At the PET-OMat-S (machine-learned potential) level, Si3As4 (P6_3/m) shows a formation energy of 0.2 eV/atom.
According to DD-r2SCANH, KTl2TaSe4 (I-42m) has a computed band gap of 3.4 eV.
According to DFT (PBEsol), KRb3Pd2H4 (Amm2) (-2.4% uniaxial strain along [010]) has a lowest optical phonon at the zone centre (negative if imaginary) of 36.27 cm⁻¹.
At the DFT (LDA) level, Si2Ge3C (Imm2) (at 10 GPa) shows a density of states within about 0.2 eV of the Fermi level of 0.049 states/eV per atom.
At the r2SCAN+rVV10 level, Sn2TiTe6 (R-3) (remark: without LO-TO splitting) shows a highest zone-center phonon of 228 cm-1.
According to DFT (PBEsol), BaCu2O2 (I4_1/amd) (at 3 GPa) (remark: without LO-TO splitting) has a highest zone-center phonon of 617 cm-1.
At the DFT (PBEsol) level, IrIn2 (C2/m) (+4.5% biaxial strain in the (001) plane, other dimensions held) shows a density of states within about 0.2 eV of the Fermi level of 0.501 states/eV per atom, an energy relative to the unstrained cell of 53.61 meV/atom and a mean in-plane stress, positive in tension of 8.293 GPa.
At the HISS level, Pb2CdSnTe4 (R3m) (+2% uniaxial strain along [0001], other dimensions held) shows a computed smallest direct gap of 1.337 eV, an energy relative to the unstrained cell of 1.030 meV/atom and a uniaxial stress, positive in tension of 0.494 GPa.